First-principles data

[r²SCAN+rVV10] zinc blende AlN with C on 4.17% of the anion sites and O on 4.17% of the anion sites, stress-free, Al48C2N44O2 cell: effective coordination number of O = 3.9, mean bond length of O = 1.950 Å